Relaxed structures from a DFT study of a Ga vacancy near the interface of Al2O3 on Ga-terminated GaAs(001)

They can include metastable forms and reference structures, such as a clean host or a free molecule. Learned potentials proposed many of the starting structures, and made any amorphous part.

A periodic cell (Al56As48Ga55H2O95, charge +3), relaxed in r2SCAN:
256
Lattice="11.3358 0 0 0 11.3358 0 -0.0466 0.1965 31.2178" pbc="T T T"
Ga 8.683 8.698 0.177
Ga 8.176 2.743 0.285
O 1.78 4.12 0.254
Ga 5.8 5.515 0.348
Ga 2.594 8.825 0.251
Ga 0.147 11.262 0.323
Ga 5.282 0.478 0.501
Ga 2.886 2.913 0.979
As 9.826 4.3 1.411
As 1.273 7.161 1.497
As 7.071 7.282 1.507
As 4.114 10.068 1.728
As 9.904 10.074 1.753
As 1.349 1.354 1.921
As 6.971 1.469 1.901
As 4.377 4.452 1.978
Ga 8.464 5.757 2.925
Ga 11.235 2.981 3.003
Ga 5.62 8.622 3.021
Ga 2.702 5.853 3.051
Ga 11.303 8.552 3.057
Ga 8.461 0.058 3.209
Ga 2.789 0.031 3.303
Ga 5.712 2.985 3.344
As 9.854 1.582 4.531
As 1.332 4.368 4.479
As 9.851 7.149 4.463
As 4.168 7.242 4.49
As 4.206 1.531 4.63
As 7.138 4.457 4.592
As 1.322 9.949 4.599
As 7.008 9.983 4.561
Ga 11.265 0.122 5.924
Ga 2.741 2.966 5.948
Ga 5.593 5.822 5.912
Ga 11.264 5.774 5.908
Ga 8.453 8.559 5.922
Ga 5.631 0.11 5.99
Ga 8.48 2.981 5.981
Ga 2.782 8.601 5.977
As 1.337 1.528 7.385
As 7.04 1.568 7.392
As 4.183 4.386 7.359
As 9.876 4.384 7.405
As 1.339 7.187 7.374
As 7.007 7.202 7.386
As 4.185 10.04 7.389
As 9.86 10.026 7.353
Ga 8.463 0.126 8.748
Ga 2.774 0.117 8.785
Ga 11.259 2.944 8.79
Ga 5.594 2.977 8.788
Ga 2.751 5.78 8.762
Ga 8.426 5.785 8.785
Ga 5.598 8.639 8.778
Ga 11.286 8.631 8.785
As 4.185 1.528 10.225
As 9.845 1.523 10.226
As 1.335 4.378 10.193
As 4.149 7.23 10.199
As 9.834 7.223 10.215
As 7.024 10.073 10.171
As 7.003 4.405 10.258
As 1.385 10.039 10.265
Ga 11.297 0.14 11.631
Ga 5.68 0.153 11.61
Ga 8.402 2.925 11.622
Ga 2.731 2.952 11.567
Ga 11.249 5.787 11.592
Ga 5.543 5.862 11.615
Ga 8.431 8.696 11.575
Ga 2.768 8.573 11.69
As 4.16 4.372 12.987
As 9.821 4.377 12.992
As 9.862 10.032 13.021
As 1.37 1.573 13.059
As 6.969 1.57 13.121
As 1.291 7.185 13.141
As 7.022 7.29 13.059
As 4.277 10.053 13.097
Ga 2.508 5.458 14.328
Ga 8.502 0.15 14.39
Ga 11.236 3.014 14.435
Ga 8.297 5.645 14.411
Ga 2.873 0.222 14.454
Ga 5.537 3.069 14.504
Ga 11.101 8.561 14.52
As 5.692 8.684 14.684
As 1.353 10.083 15.643
As 9.787 1.633 15.831
As 6.668 4.68 15.885
As 9.658 7.033 15.904
As 4.078 1.694 15.98
As 7.218 10.116 16.019
As 1.279 4.333 16.056
H 3.946 6.344 16.355
Ga 8.083 3.067 16.872
Ga 4.863 7.484 16.896
Ga 0.088 0.302 16.997
Ga 5.793 0.465 17.146
Ga 0.033 6.019 17.369
Ga 8.051 8.081 17.439
Ga 2.405 2.704 17.629
Ga 2.084 9.017 17.647
O 6.977 1.776 17.849
O 0.676 7.776 17.921
O 3.867 8.624 17.975
O 6.331 7.573 18.064
O 1.243 1.257 18.189
O 11.094 10.452 18.424
O 8.7 3.699 18.466
O 4.839 11.156 18.62
O 11.248 5.074 18.941
O 9.243 8.095 18.93
Al 10.889 8.768 18.868
O 2.961 3.861 18.956
O 2.217 10.058 19.249
Al 7.587 2.359 19.47
Al 3.973 9.753 19.511
Al 1.024 11.37 19.599
Al 10.055 3.809 19.667
Al 5.901 7.568 19.896
Al 5.27 0.693 20.072
O 6.41 3.684 20.06
Al 4.435 3.949 20.127
Al 1.383 4.735 20.144
O 4.94 5.893 20.134
O 9.212 2.201 20.204
O 6.974 0.715 20.281
O 0.402 3.134 20.315
O 1.873 6.585 20.257
O 7.411 6.77 20.409
O 6.303 9.306 20.441
O 11.272 8.568 20.592
O 4.385 2.121 20.659
Al 8.868 7.685 20.695
O 4.203 8.257 20.656
Al 7.31 5.049 20.823
O 10.909 11.249 20.806
O 9.098 4.772 20.901
O 1.858 0.884 21.002
Al 3.483 6.554 20.954
O 4.281 10.872 21.058
O 3.068 4.604 21.258
O 8.793 9.336 21.282
Al 7.431 10.518 21.251
Al 9.775 1.127 21.38
Al 0.553 7.027 21.414
Al 0.938 2.229 21.698
O 0.352 5.233 21.669
Al 10.464 9.781 21.675
Al 3.42 1.075 21.77
O 9.913 7.043 22.052
Al 5.084 9.305 22.106
O 8.588 0.281 22.249
Al 10.031 5.182 22.434
O 6.783 5.154 22.514
O 10.795 1.876 22.618
O 2.195 2.713 22.845
O 3.591 6.642 22.78
O 6.476 10.35 22.829
O 6.076 7.868 22.923
Al 2.958 4.411 23.032
O 1.047 7.648 23
O 6.687 2.088 23.27
Al 5.4 6.183 23.282
O 4.052 0.761 23.371
O 9.037 3.818 23.358
O 3.689 9.371 23.356
O 10.813 9.69 23.374
Al 7.249 3.763 23.544
O 4.618 4.415 23.562
Al 7.688 0.345 23.792
Al 2.642 7.906 23.773
Al 10.67 7.553 23.884
Al 9.873 2.428 24.045
O 10.682 5.763 24.047
Al 7.148 8.853 24.054
O 1.551 0.65 24.279
Al 5.347 1.555 24.268
Al 3.131 10.842 24.385
O 8.278 10.156 24.537
Al 0.45 10.633 24.526
O 2.055 4.416 24.573
Al 1.57 2.544 24.654
O 8.832 7.778 24.671
O 8.793 1.364 24.87
O 11.19 3.051 24.991
O 5.3 6.297 25.025
O 1.856 9.614 24.97
O 6.456 0.484 25.226
O 6.791 4.187 25.172
O 4.616 2.626 25.429
Al 4.989 4.445 25.359
O 2.366 7.143 25.442
Al 10.883 4.768 25.451
Al 9.515 9.367 25.505
O 11.075 8.154 25.582
O 6.106 8.942 25.571
O 10.656 10.753 25.852
O 4.029 11.361 25.866
Al 2.269 5.435 26.042
Al 1.39 8.422 26.238
O 9.392 5.111 26.349
Al 5.85 7.321 26.315
O 2.042 2.271 26.398
Al 5.68 10.503 26.38
Al 7.82 1.136 26.459
Al 8.96 7.078 26.522
Al 3.718 1.688 26.582
O 3.798 4.847 26.635
Al 7.594 4.553 26.73
O 0.651 5.222 26.759
O 7.331 6.488 26.788
O 7.943 2.774 27.055
O 8.889 8.893 27.089
O 4.63 7.221 27.574
Al 10.564 11.074 27.584
O 6.712 11.464 27.623
O 9.102 0.677 27.823
Al 0.879 2.288 27.807
O 6.075 4.512 27.835
O 2.114 9.003 27.754
O 4.841 9.824 27.838
O 0.724 0.542 28.049
O 10.691 3.157 28.011
O 9.937 6.901 28.015
Al 10.396 5.162 28.143
O 4.374 1.642 28.191
Al 4.536 5.528 28.267
Al 3.767 8.516 28.401
Al 9.03 2.648 28.456
O 11.028 9.679 28.53
O 8.647 4.503 28.784
Al 9.67 8.536 28.781
Al 4.846 11.285 28.79
Al 1.447 10.337 28.938
O 1.893 2.842 29.134
O 3.025 5.409 29.069
Al 7.711 11.443 29.242
Al 6.969 4.855 29.326
O 3.047 11.282 29.308
Al 3.169 1.715 29.528
O 0.11 5.345 29.607
O 8.442 9.828 29.722
Al 1.736 4.589 29.792
O 5.69 6.031 29.751
O 8.296 1.841 29.901
O 3.534 8.49 30.081
O 6.025 11.438 30.1
H 10.789 0.965 30.408
O 9.8 7.719 30.492
O 1.191 10.143 30.725
O 6.92 4.235 30.965
O 3.968 1.98 31.055
Ga 10.875 6.261 31.161

A periodic cell (Al56As48Ga55H2O95, charge +1), relaxed in r2SCAN:
256
Lattice="11.3358 0 0 0 11.3358 0 -0.0466 0.1965 31.2178" pbc="T T T"
O 1.775 4.128 0.244
Ga 8.675 8.7 0.18
Ga 8.17 2.754 0.298
Ga 2.587 8.835 0.26
Ga 0.137 11.273 0.323
Ga 5.793 5.524 0.355
Ga 5.273 0.492 0.508
Ga 2.877 2.924 0.981
As 9.812 4.317 1.412
As 1.257 7.178 1.497
As 7.055 7.296 1.505
As 4.095 10.09 1.726
As 9.887 10.089 1.747
As 1.333 1.371 1.915
As 6.953 1.487 1.906
As 4.36 4.469 1.979
Ga 8.446 5.774 2.938
Ga 11.217 2.996 3.01
Ga 5.6 8.644 3.021
Ga 2.684 5.873 3.059
Ga 11.284 8.569 3.066
Ga 8.442 0.071 3.214
Ga 2.767 0.051 3.31
Ga 5.689 3.001 3.357
As 9.826 1.605 4.521
As 1.305 4.393 4.472
As 9.826 7.171 4.464
As 4.14 7.277 4.477
As 4.176 1.554 4.633
As 7.111 4.481 4.593
As 1.296 9.972 4.598
As 6.977 10.004 4.551
Ga 11.231 0.148 5.928
Ga 11.239 5.796 5.921
Ga 5.561 5.861 5.91
Ga 8.415 8.584 5.926
Ga 5.599 0.128 6
Ga 2.71 2.998 5.956
Ga 8.453 3 5.989
Ga 2.754 8.626 5.989
As 4.137 4.447 7.338
As 9.811 10.056 7.334
As 1.298 1.562 7.371
As 7.002 1.592 7.383
As 9.844 4.409 7.401
As 1.309 7.214 7.371
As 6.97 7.232 7.382
As 4.152 10.064 7.395
Ga 8.417 0.145 8.76
Ga 2.73 0.155 8.787
Ga 5.553 3.037 8.756
Ga 11.227 2.975 8.804
Ga 2.72 5.826 8.796
Ga 8.388 5.811 8.793
Ga 5.557 8.653 8.804
Ga 11.23 8.66 8.772
As 4.127 1.631 10.16
As 9.799 1.554 10.219
As 1.285 4.416 10.201
As 6.955 4.429 10.237
As 9.796 7.246 10.199
As 4.113 7.264 10.233
As 1.316 10.066 10.218
As 6.979 10.1 10.177
Ga 5.579 0.237 11.533
Ga 11.251 0.161 11.623
Ga 2.699 3.016 11.595
Ga 8.353 2.959 11.626
Ga 11.21 5.833 11.623
Ga 8.379 8.688 11.586
Ga 5.51 5.858 11.653
Ga 2.708 8.668 11.695
As 1.295 1.622 13.043
As 4.081 4.421 13.025
As 9.757 4.408 13.01
As 9.828 10.035 13.006
As 4.199 10.194 12.955
As 6.918 1.582 13.082
As 1.281 7.179 13.117
As 7.002 7.272 13.073
Ga 8.416 0.114 14.366
Ga 2.839 0.261 14.368
Ga 11.175 3.031 14.442
Ga 5.495 3.086 14.477
Ga 8.246 5.668 14.458
Ga 11.112 8.557 14.48
Ga 2.698 5.735 14.554
As 5.516 8.584 14.643
H 3.543 6.591 15.614
As 1.38 10.068 15.617
As 9.751 1.567 15.812
As 6.624 4.645 15.932
As 9.672 7.044 15.914
As 4.06 1.676 15.962
As 1.263 4.315 15.988
As 7.15 10.031 15.957
Ga 8.061 3.007 16.859
Ga 5.08 7.398 16.911
Ga 0.099 0.267 16.975
Ga 5.788 0.405 17.083
Ga 0.049 5.962 17.343
Ga 8.098 8.112 17.46
Ga 2.379 2.725 17.579
Ga 2.151 8.93 17.578
O 6.935 1.732 17.876
O 0.72 7.727 17.911
O 3.883 8.461 18.015
O 1.242 1.246 18.179
O 6.469 7.634 18.239
O 11.115 10.43 18.43
O 8.71 3.635 18.463
O 4.887 11.036 18.587
Al 10.96 8.736 18.861
O 2.953 3.845 18.967
O 11.259 5.052 18.957
O 9.312 8.082 18.964
O 2.242 10.023 19.207
Al 7.609 2.327 19.465
Al 3.977 9.661 19.466
Al 1.058 11.346 19.561
Al 10.071 3.777 19.661
Al 5.325 0.616 20
Al 5.981 7.557 19.971
O 6.443 3.65 20.089
Al 4.465 3.903 20.12
Al 1.417 4.695 20.12
O 9.229 2.174 20.224
O 5.015 5.856 20.185
O 7.016 0.666 20.297
O 0.419 3.103 20.329
O 1.922 6.546 20.266
O 7.473 6.753 20.523
O 4.429 2.051 20.594
O 0.011 8.55 20.6
O 6.362 9.276 20.556
Al 8.924 7.683 20.706
O 4.25 8.223 20.681
O 10.953 11.239 20.816
O 9.127 4.734 20.918
Al 7.333 5.024 20.85
Al 3.535 6.516 20.95
O 1.898 0.855 21.001
O 4.324 10.819 21.03
O 3.121 4.565 21.265
O 8.857 9.331 21.317
Al 7.481 10.504 21.293
Al 9.807 1.104 21.389
Al 0.605 6.998 21.414
Al 3.49 0.988 21.7
Al 0.972 2.196 21.702
O 0.402 5.207 21.685
Al 10.537 9.76 21.668
O 9.972 7.029 22.06
Al 5.125 9.29 22.097
O 8.617 0.283 22.284
Al 10.074 5.161 22.429
O 6.802 5.125 22.547
O 10.826 1.849 22.636
O 3.611 6.616 22.789
O 2.171 2.736 22.873
O 6.505 10.345 22.878
Al 2.962 4.409 23.035
O 1.082 7.631 23.009
O 6.09 7.853 22.964
O 4.065 0.756 23.344
O 6.708 2.077 23.288
Al 5.421 6.161 23.294
O 9.066 3.803 23.381
O 3.712 9.363 23.355
O 10.846 9.678 23.381
Al 7.28 3.746 23.566
O 4.622 4.401 23.583
Al 7.704 0.339 23.812
Al 2.677 7.888 23.769
Al 10.701 7.539 23.874
Al 9.897 2.406 24.05
O 10.704 5.751 24.055
Al 7.158 8.86 24.066
O 1.572 0.645 24.288
Al 5.352 1.545 24.261
Al 3.147 10.838 24.368
Al 0.472 10.63 24.529
Al 1.58 2.548 24.65
O 2.064 4.426 24.591
O 8.297 10.154 24.569
O 8.854 7.77 24.681
O 8.808 1.361 24.893
O 11.201 3.037 25.013
O 5.311 6.282 25.041
O 1.878 9.614 24.974
O 6.465 0.484 25.241
O 6.803 4.174 25.19
O 4.625 2.612 25.431
Al 4.997 4.431 25.367
Al 10.897 4.756 25.456
O 2.392 7.142 25.453
Al 9.543 9.355 25.506
O 11.098 8.146 25.583
O 6.12 8.939 25.59
O 10.68 10.747 25.857
O 4.041 11.356 25.855
Al 2.281 5.435 26.053
Al 1.411 8.423 26.232
Al 5.861 7.315 26.32
O 2.05 2.266 26.399
O 9.404 5.105 26.357
Al 5.689 10.502 26.385
Al 7.827 1.134 26.469
Al 8.972 7.075 26.519
Al 3.721 1.677 26.577
O 3.808 4.837 26.648
Al 7.604 4.549 26.744
O 0.66 5.215 26.771
O 7.344 6.487 26.798
O 7.944 2.769 27.073
O 8.907 8.892 27.091
O 4.638 7.225 27.579
Al 10.569 11.072 27.587
O 6.717 11.463 27.635
O 9.109 0.676 27.831
Al 0.882 2.29 27.801
O 6.08 4.514 27.844
O 2.119 9.005 27.756
O 4.841 9.829 27.843
O 10.693 3.155 28.02
O 9.946 6.901 28.015
O 0.728 0.545 28.051
Al 10.402 5.163 28.143
O 4.377 1.641 28.188
Al 4.54 5.531 28.271
Al 3.77 8.518 28.405
Al 9.034 2.647 28.469
O 11.033 9.681 28.538
O 8.648 4.507 28.788
Al 9.674 8.536 28.784
Al 4.85 11.289 28.796
Al 1.45 10.34 28.942
O 1.898 2.852 29.123
O 3.022 5.426 29.065
Al 6.971 4.864 29.333
O 3.048 11.289 29.308
Al 7.712 11.446 29.252
Al 3.17 1.722 29.524
O 0.109 5.351 29.607
O 8.439 9.829 29.72
Al 1.735 4.599 29.786
O 5.688 6.038 29.753
O 8.294 1.843 29.909
O 3.526 8.501 30.083
O 6.024 11.443 30.108
H 10.786 0.964 30.393
O 9.792 7.721 30.489
O 1.189 10.156 30.726
O 3.965 1.996 31.047
O 6.912 4.24 30.967
Ga 10.873 6.264 31.168

A periodic cell (Al56As48Ga55H2O95, net moment 1 μB), relaxed in r2SCAN:
256
Lattice="11.3358 0 0 0 11.3358 0 -0.0466 0.1965 31.2178" pbc="T T T"
O 1.766 4.104 0.238
Ga 8.668 8.686 0.176
Ga 8.164 2.736 0.295
Ga 2.58 8.817 0.252
Ga 0.13 11.252 0.326
Ga 5.788 5.503 0.357
Ga 5.266 0.469 0.501
Ga 2.868 2.902 0.98
As 9.811 4.292 1.409
As 1.257 7.154 1.494
As 7.056 7.269 1.506
As 4.095 10.059 1.722
As 9.885 10.06 1.75
As 1.331 1.343 1.917
As 6.952 1.456 1.9
As 4.357 4.438 1.98
Ga 8.444 5.74 2.944
Ga 11.212 2.963 3.018
Ga 5.597 8.608 3.029
Ga 2.681 5.84 3.067
Ga 11.28 8.535 3.072
Ga 8.435 0.037 3.221
Ga 2.765 11.352 3.311
Ga 5.685 2.964 3.36
As 9.826 1.566 4.527
As 1.306 4.352 4.478
As 9.825 7.131 4.468
As 4.143 7.233 4.486
As 4.177 1.51 4.636
As 7.111 4.439 4.596
As 1.297 9.934 4.602
As 6.977 9.961 4.559
Ga 11.23 0.104 5.944
Ga 5.561 5.807 5.93
Ga 11.235 5.751 5.932
Ga 8.413 8.535 5.944
Ga 5.596 0.081 6.014
Ga 2.709 2.945 5.97
Ga 8.45 2.955 6.001
Ga 2.755 8.583 5.996
As 9.81 10.01 7.345
As 1.301 1.509 7.388
As 7.008 1.535 7.391
As 4.15 4.372 7.353
As 9.846 4.357 7.41
As 1.311 7.167 7.37
As 6.971 7.176 7.398
As 4.149 10.015 7.406
Ga 2.729 0.098 8.821
Ga 8.413 0.092 8.789
Ga 11.222 2.917 8.826
Ga 5.563 2.954 8.794
Ga 8.39 5.747 8.819
Ga 2.718 5.76 8.788
Ga 5.558 8.605 8.821
Ga 11.24 8.617 8.783
As 4.146 1.535 10.211
As 9.804 1.491 10.246
As 1.295 4.356 10.2
As 4.108 7.189 10.213
As 9.81 7.205 10.191
As 6.977 10.044 10.199
As 6.973 4.34 10.26
As 1.306 10.018 10.253
Ga 5.574 0.122 11.632
Ga 2.705 2.952 11.604
Ga 5.503 5.778 11.637
Ga 11.215 5.783 11.613
Ga 8.381 8.618 11.597
Ga 11.231 0.102 11.691
Ga 8.353 2.86 11.691
Ga 2.672 8.545 11.689
As 4.086 4.359 13.02
As 9.771 4.376 12.993
As 6.941 7.241 13.014
As 4.177 9.993 13.017
As 1.325 1.569 13.068
As 1.272 7.112 13.135
As 9.78 9.987 13.06
As 6.933 1.462 13.172
Ga 2.847 0.173 14.418
Ga 8.242 5.667 14.412
Ga 5.506 3.03 14.481
Ga 11.253 3.089 14.456
Ga 11.086 8.498 14.49
As 5.99 9.036 14.451
Ga 2.792 5.752 14.562
Ga 8.4 11.324 14.578
H 3.705 6.672 15.551
As 1.287 10.084 15.629
As 9.778 1.71 15.781
As 6.591 4.687 15.868
As 9.646 7.01 15.914
As 4.121 1.584 15.97
As 1.36 4.351 15.997
Ga 5.085 7.682 16.677
As 7.951 10.507 16.849
Ga 8.036 3.106 16.879
Ga 0.011 0.32 16.996
Ga 5.93 0.411 17.154
Ga 0.064 5.975 17.325
Ga 8.093 8.176 17.458
Ga 2.413 2.697 17.573
Ga 2.131 8.983 17.568
O 6.814 1.952 17.929
O 0.732 7.737 17.911
O 3.9 8.587 17.93
O 6.41 7.624 18.124
O 1.238 1.256 18.183
O 11.131 10.432 18.443
O 8.691 3.723 18.49
O 4.862 11.117 18.596
O 11.272 5.064 18.945
Al 10.955 8.732 18.856
O 2.954 3.84 18.968
O 9.348 7.997 18.969
O 2.245 10.043 19.217
Al 3.988 9.72 19.428
Al 7.59 2.41 19.481
Al 1.056 11.353 19.551
Al 10.064 3.83 19.662
Al 5.943 7.572 19.862
Al 5.32 0.679 20.003
O 6.427 3.697 20.145
Al 4.455 3.937 20.117
Al 1.415 4.71 20.107
O 9.212 2.236 20.237
O 4.986 5.875 20.161
O 7.011 0.71 20.293
O 0.406 3.129 20.34
O 1.912 6.567 20.253
O 7.426 6.794 20.485
O 6.341 9.298 20.504
O 4.418 2.093 20.624
O 4.233 8.252 20.632
O 0.021 8.582 20.603
Al 8.905 7.684 20.687
O 10.942 11.271 20.812
O 9.115 4.797 20.922
Al 7.318 5.077 20.853
Al 3.524 6.551 20.928
O 1.891 0.866 21.005
O 4.332 10.853 21.033
Al 7.47 10.523 21.243
O 3.099 4.591 21.261
O 8.841 9.346 21.277
Al 9.792 1.133 21.371
Al 0.604 7.029 21.398
Al 10.516 9.783 21.647
Al 3.482 1.006 21.698
Al 0.959 2.203 21.694
O 0.388 5.242 21.678
O 9.952 7.065 22.068
Al 5.116 9.311 22.051
O 8.613 0.292 22.265
Al 10.067 5.198 22.425
O 10.812 1.862 22.633
O 6.801 5.174 22.557
O 3.61 6.652 22.77
O 6.503 10.362 22.849
O 2.152 2.751 22.871
O 6.074 7.883 22.95
Al 2.945 4.418 23.022
O 1.076 7.65 23.002
O 4.051 0.782 23.347
O 6.703 2.104 23.276
Al 5.407 6.195 23.278
O 3.704 9.388 23.337
O 9.059 3.828 23.378
O 10.824 9.688 23.368
Al 7.272 3.776 23.552
O 4.606 4.422 23.57
Al 7.693 0.351 23.784
Al 2.672 7.913 23.75
Al 10.692 7.566 23.853
Al 9.883 2.425 24.038
Al 7.136 8.888 24.042
O 10.696 5.776 24.054
Al 5.347 1.574 24.244
O 1.557 0.658 24.282
Al 3.137 10.855 24.355
Al 0.457 10.641 24.51
Al 1.565 2.558 24.639
O 2.052 4.441 24.584
O 8.279 10.172 24.564
O 8.841 7.786 24.678
O 8.796 1.374 24.877
O 11.188 3.051 25.009
O 5.301 6.3 25.029
O 1.867 9.629 24.959
O 6.449 0.501 25.223
O 6.79 4.187 25.182
Al 4.985 4.452 25.349
O 4.617 2.63 25.425
Al 10.89 4.772 25.445
O 2.388 7.158 25.441
Al 9.527 9.367 25.493
O 11.088 8.161 25.572
O 6.107 8.954 25.578
O 10.669 10.756 25.845
O 4.025 11.365 25.852
Al 2.273 5.451 26.039
Al 1.402 8.436 26.213
Al 5.856 7.329 26.308
Al 7.817 1.142 26.448
O 2.041 2.276 26.39
O 9.396 5.11 26.351
Al 5.675 10.516 26.367
Al 8.965 7.087 26.504
Al 3.713 1.688 26.565
O 3.8 4.855 26.639
Al 7.594 4.557 26.732
O 0.653 5.228 26.764
O 7.336 6.497 26.789
O 7.937 2.775 27.064
O 8.902 8.904 27.085
O 4.638 7.23 27.575
Al 10.559 11.072 27.575
O 6.707 11.47 27.619
O 2.109 9.011 27.741
O 9.099 0.676 27.818
Al 0.874 2.29 27.789
O 6.077 4.519 27.84
O 4.833 9.835 27.829
O 0.717 0.546 28.042
O 10.686 3.156 28.011
O 9.938 6.906 28.004
Al 10.396 5.168 28.132
O 4.367 1.646 28.179
Al 4.538 5.535 28.266
Al 3.761 8.525 28.39
Al 9.027 2.649 28.458
O 11.025 9.684 28.532
O 8.645 4.508 28.786
Al 9.666 8.539 28.776
Al 4.843 11.294 28.78
Al 1.441 10.34 28.934
O 1.889 2.847 29.115
O 3.027 5.412 29.071
Al 7.705 11.443 29.237
Al 6.967 4.859 29.331
O 3.04 11.287 29.295
Al 3.161 1.719 29.517
O 0.107 5.349 29.598
O 8.431 9.825 29.714
Al 1.73 4.591 29.782
O 5.686 6.032 29.755
O 8.288 1.837 29.897
O 3.513 8.495 30.066
O 6.017 11.438 30.093
H 10.774 0.944 30.399
O 9.787 7.714 30.481
O 1.186 10.144 30.718
O 3.957 1.978 31.042
O 6.904 4.221 30.959
Ga 10.865 6.253 31.164
